Within GGA-PBE, a (101) film of Al2Cu (about 10 Å thick, with Ru for the outermost Cu) is found to have a mean nearest-neighbour (NN) spacing of 2.477 Å, a geometric thickness (center to center of the outermost atoms) of 8.408 Å and a substituent–host nearest-neighbor distance in the film of 2.462 Å.

The (11-20) surface of CdSnSb2 (P3m1) (6.9 Å film) was studied in GGA-PBEsol, where its mean nearest-neighbour (NN) spacing equals 2.788 Å, its z_max − z_min of the slab's atomic positions equals 5.236 Å and its minimum nearest-neighbour distance equals 2.745 Å.

Within r2SCAN meta-GGA, the In2GaAs2Sb(010) surface (Imm2) (thickness t = 19.3 Å) is found to have a mean nearest-neighbour (NN) spacing of 2.557 Å, a z_max − z_min of the slab's atomic positions of 17.54 Å and a minimum nearest-neighbour distance of 2.461 Å.

the TaW6(010) surface (Fmmm) (thickness t = 11.2 Å) was studied in r2SCAN meta-GGA, where its mean nearest-neighbour (NN) spacing equals 2.709 Å, its z_max − z_min of the slab's atomic positions equals 9.231 Å and its minimum nearest-neighbour distance equals 2.673 Å.

the NiTeSe(11-20) surface (P3m1) (thickness t = 7.5 Å) was studied in r2SCAN meta-GGA, where its mean nearest-neighbour (NN) spacing equals 2.373 Å, its z_max − z_min of the slab's atomic positions equals 6.003 Å and its minimum nearest-neighbour distance equals 2.304 Å.

Within GGA-PBE, a (0001) thin film of lead (~15 Å thick, outermost Pb replaced by Ge) is found to have a mean nearest-neighbour (NN) spacing of 3.155 Å, a geometric thickness (center to center of the outermost atoms) of 10.67 Å and a substituent–host nearest-neighbor distance in the film of 3.068 Å.

the ordered Mg0.6Zn0.4O(001) surface (Immm) (thickness t = 15.0 Å) was studied in GGA-PBEsol, where its mean nearest-neighbour (NN) spacing equals 2.070 Å, its z_max − z_min of the slab's atomic positions equals 13.49 Å and its minimum nearest-neighbour distance equals 1.999 Å.

Within GGA-PBEsol, the Na2MgSn(10-10) surface (P6_3/mmc) (thickness t = 13.0 Å) is found to have a mean nearest-neighbour (NN) spacing of 3.022 Å, a z_max − z_min of the slab's atomic positions of 11.95 Å and a minimum nearest-neighbour distance of 2.835 Å.

The (010) surface of AgAlSSe (Cc) (12.5 Å film) was studied in GGA-PBE, where its mean nearest-neighbour (NN) spacing equals 2.377 Å, its z_max − z_min of the slab's atomic positions equals 11.59 Å and its minimum nearest-neighbour distance equals 2.258 Å.

Within PBE+D3(BJ), an atomically thin sheet of ordered In0.5Ga0.5Se (P6_3mc) (3-layer-thick film) is found to have a mean nearest-neighbour (NN) spacing of 2.572 Å, a geometric thickness (center to center of the outermost atoms) of 21.55 Å and an average interlayer distance d of 8.209 Å.

Within GGA-PBEsol, the α-zirconium monosilicide(100) surface (Pnma) (thickness t = 10.4 Å) is found to have a mean nearest-neighbour (NN) spacing of 2.558 Å, a z_max − z_min of the slab's atomic positions of 8.833 Å and a minimum nearest-neighbour distance of 2.426 Å.

the PtSn4(001) surface (Ccce) (thickness t = 9.8 Å) was studied in GGA-PBE, where its mean nearest-neighbour (NN) spacing equals 2.728 Å, its z_max − z_min of the slab's atomic positions equals 8.809 Å and its minimum nearest-neighbour distance equals 2.686 Å.

the InAuNiSn(11-20) surface (P3m1) (thickness t = 4.1 Å) was studied in GGA-PBEsol, where its mean nearest-neighbour (NN) spacing equals 2.541 Å, its z_max − z_min of the slab's atomic positions equals 2.970 Å and its minimum nearest-neighbour distance equals 2.527 Å.

Within PBE+D3(BJ), an atomically thin sheet of ordered Sb2Se0.5Te2.5 (P2/m) (layer count 1) is found to have a mean nearest-neighbour (NN) spacing of 2.993 Å, a geometric thickness (center to center of the outermost atoms) of 7.413 Å, a unit-cell edge length a of 4.197 Å and a lattice parameter b of 7.270 Å.

Within GGA-PBE, a (001) film of NbC (about 11 Å thick, with Hf for the outermost Nb) is found to have a mean nearest-neighbour (NN) spacing of 2.206 Å, a geometric thickness (center to center of the outermost atoms) of 9.055 Å and a substituent–host nearest-neighbor distance in the film of 2.191 Å.

the manganese(311) surface (Fm-3m) (thickness t = 13.6 Å) was studied in GGA-PBEsol (remark: doubtful), where its mean nearest-neighbour (NN) spacing equals 2.364 Å, its z_max − z_min of the slab's atomic positions equals 12.18 Å and its minimum nearest-neighbour distance equals 2.286 Å.

A (110) thin film of ruthenium aluminide (~11 Å thick, outermost Al replaced by Ti) was studied in GGA-PBE, where its mean nearest-neighbour (NN) spacing equals 2.583 Å, its geometric thickness (center to center of the outermost atoms) equals 8.504 Å and its substituent–host nearest-neighbor distance in the film equals 2.568 Å.

the ZrSiC2(11-20) surface (P3m1) (thickness t = 4.9 Å) was studied in GGA-PBEsol, where its mean nearest-neighbour (NN) spacing equals 1.946 Å, its z_max − z_min of the slab's atomic positions equals 3.639 Å and its minimum nearest-neighbour distance equals 1.789 Å.

The (100) facet of titanium dioxide(B) (C2/m) (thickness t = 11.8 Å) was studied in GGA-PBE, where its mean nearest-neighbour (NN) spacing equals 1.850 Å, its z_max − z_min of the slab's atomic positions equals 10.17 Å and its minimum nearest-neighbour distance equals 1.732 Å.

The (11-20) surface of TiP (P63/mmc) (8.6 Å film) was studied in GGA-PBEsol, where its mean nearest-neighbour (NN) spacing equals 2.374 Å, its z_max − z_min of the slab's atomic positions equals 7.332 Å and its minimum nearest-neighbour distance equals 2.312 Å.

A sheet of SnSSe (C2/m) (3 layers) was studied in PBE+D3(BJ), where its mean nearest-neighbour (NN) spacing equals 2.629 Å, its geometric thickness (center to center of the outermost atoms) equals 15.15 Å and its average interlayer distance d equals 5.948 Å.

Within GGA-PBE, the IrCo2Ni(100) surface (P2_1/m) (thickness t = 15.4 Å) is found to have a mean nearest-neighbour (NN) spacing of 2.461 Å, a z_max − z_min of the slab's atomic positions of 14.00 Å and a minimum nearest-neighbour distance of 2.333 Å.

Within r2SCAN meta-GGA, the NbWMo(010) surface (Fmm2) (thickness t = 11.3 Å) is found to have a mean nearest-neighbour (NN) spacing of 2.721 Å, a z_max − z_min of the slab's atomic positions of 9.147 Å and a minimum nearest-neighbour distance of 2.681 Å.

the AlB2-type titanium diboride(11-20) surface (thickness t = 7.5 Å) was studied in GGA-PBEsol, where its mean nearest-neighbour (NN) spacing equals 1.920 Å, its z_max − z_min of the slab's atomic positions equals 6.059 Å and its minimum nearest-neighbour distance equals 1.694 Å.

Within r2SCAN meta-GGA, the layered perovskite KLaTiO4(100) surface (thickness t = 5.7 Å) is found to have a mean nearest-neighbour (NN) spacing of 2.090 Å, a z_max − z_min of the slab's atomic positions of 4.143 Å and a minimum nearest-neighbour distance of 1.705 Å.

the CoRu(11-20) surface (R-3m) (thickness t = 7.7 Å) was studied in GGA-PBEsol, where its mean nearest-neighbour (NN) spacing equals 2.445 Å, its z_max − z_min of the slab's atomic positions equals 6.236 Å and its minimum nearest-neighbour distance equals 2.403 Å.

the rocksalt hafnium nitride(001) surface (Fm-3m) (thickness t = 13.6 Å) was studied in GGA-PBE, where its mean nearest-neighbour (NN) spacing equals 2.218 Å, its z_max − z_min of the slab's atomic positions equals 11.52 Å and its minimum nearest-neighbour distance equals 2.121 Å.

Within GGA-PBEsol, the (001) surface of galena (PbS) (Fm-3m) (8.9 Å film) is found to have a mean nearest-neighbour (NN) spacing of 2.856 Å, a z_max − z_min of the slab's atomic positions of 5.741 Å and a minimum nearest-neighbour distance of 2.842 Å.

Within PBE+D3(BJ), an atomically thin sheet of Sb2SSeI2 (Pmc2_1) (layer count 1) is found to have a mean nearest-neighbour (NN) spacing of 2.752 Å, a geometric thickness (center to center of the outermost atoms) of 11.28 Å, a unit-cell edge length a of 4.096 Å and a lattice parameter b of 8.745 Å.

the NaPb(110) surface (P4/mmm) (thickness t = 11.9 Å) was studied in GGA-PBEsol, where its mean nearest-neighbour (NN) spacing equals 3.261 Å, its z_max − z_min of the slab's atomic positions equals 9.957 Å and its minimum nearest-neighbour distance equals 3.146 Å.

Within GGA-PBE, the anti-CdI2-type dititanium oxide(10-10) surface (P-3m1) (thickness t = 12.9 Å) is found to have a mean nearest-neighbour (NN) spacing of 2.091 Å, a z_max − z_min of the slab's atomic positions of 11.59 Å and a minimum nearest-neighbour distance of 1.999 Å.

A (10-10) thin film of gallium nitride (~8 Å thick, outermost Ga replaced by In) was studied in GGA-PBEsol, where its mean nearest-neighbour (NN) spacing equals 1.942 Å, its geometric thickness (center to center of the outermost atoms) equals 6.742 Å and its substituent–host nearest-neighbor distance in the film equals 2.055 Å.